DFT results

[DFT-PBE] WNbS3Se, sheet (remark: doubtful): WF = 5.82 eV
[r2SCAN+SOC] ReMoTe4, sheet: WF = 4.43 eV
[DFT-PBEsol] GeBi2Se4, atomically thin sheet (remark: doubtful): WF = 4.86 eV
[DFT-PBE] Zr3GeSSe7, atomically thin sheet (remark: doubtful): WF = 5.68 eV
[rev-vdW-DF2] TaMoSeTe3, atomically thin sheet, +2% uniaxial strain in its plane, at right angles to a shortest lattice vector, other dimensions held (remark: doubtful): WF = 4.98 eV
[DFT-PBE] vanadium tin sulfide (VSnS4), atomically thin sheet: WF = 5.92 eV
[DFT (LDA)] ZrSeTe, sheet, -1% biaxial strain in its plane: WF = 5.14 eV
[DFT-PBEsol] WMoTe4, sheet, -1% biaxial strain in its plane: WF = 4.37 eV